Calculated properties

* Nb2C [P-3m1], (11-20) surface, 6.3 Å film: PET-OMat-S (machine-learned potential) surface energy 2.89 J m-2
* α-AlLiO2(11-20) slab, 7.1 Å thick film: MACE-MPA-0 (machine-learned potential) surface energy 1.94 J m-2
* monoclinic palladium nickel germanide PdNiGe2(010) slab [P2_1/m], 5.3 Å thick film: PET-OMat-S (machine-learned potential) surface energy 1.09 J m-2
* β-Ge3N4 [P63/m], (0001) surface, 6.2 Å film: PET-OMAD-S (machine-learned potential) surface energy 2.03 J m-2
* MgZn2O3 [P3m1], (11-20) surface, 6.5 Å film: DFT-PBE surface energy 1.00 J m-2
* trigonal C3Ge4Si(11-20) slab [P3m1], 8.4 Å thick film: DFT-PBE surface energy 0.70 J m-2
* orthorhombic scandium vanadium germanide ScVGe2(100) slab [Pmn2_1], 3.7 Å thick film: DFT-PBEsol (remark: doubtful: it includes the strain energy of another functional's geometry) surface energy 1.53 J m-2
* hexagonal PtAu intermetallic [P-6m2], (11-20) facet, 12.5 Å thick film: PET-OMAD-S (machine-learned potential) surface energy 1.53 J m-2